GeS₂O₆ [P2₁/c] | MACE-MPA-0 (machine-learned potential) | ΔEf -1.39 eV/atom